Simulation summary

Compound; Case; Functional; Ir self-force constant along the softest principal axis [eV/Å²]; Middle eigenvalue of the on-site force-constant matrix of Ir [eV/Å²]; on-site IFC of Ir (stiffest axis) [eV/Å²]
wurtzite aluminum nitride; Ir-for-Al substitution (Ir_Al), -1 charge state with 3 unpaired e⁻; r2SCAN; 8.7; 8.7; 12.2